compound, case, theory, result
SiH3(NMe2) adsorbed on α-cristobalite SiO2(101) with 4.9 Si-CH3 per nm², "undissociated, 0.61 molecules/nm²", r2SCAN+rVV10, deformation energy of the surface 0.01 eV; deformation energy of the adsorbate 0.00 eV; interaction energy of the deformed adsorbate and surface -0.35 eV; nonlocal dispersion term of the adsorption energy -0.24 eV
"EtOH adsorbed on Si(100)-(2×1), with one F on each dimer atom", "undissociated, 0.85 molecules/nm²", r2SCAN+rVV10, deformation energy of the surface 0.07 eV; deformation energy of the adsorbate 0.02 eV; interaction energy of the deformed adsorbate and surface -0.73 eV; nonlocal dispersion term of the adsorption energy -0.20 eV
NO adsorbed on hydroxylated monoclinic HfO2(-111) with 2.3 × 10¹⁴ terminal and 2.3 × 10¹⁴ bridging OH per cm², "undissociated, 0.76 molecules/nm²", r2SCAN+rVV10, deformation energy of the surface 0.04 eV; deformation energy of the adsorbate 0.00 eV; interaction energy of the deformed adsorbate and surface -0.62 eV; nonlocal dispersion term of the adsorption energy -0.15 eV; zero-point energy change on adsorption 0.04 eV; highest harmonic wavenumber of the adsorbate 1948 cm-1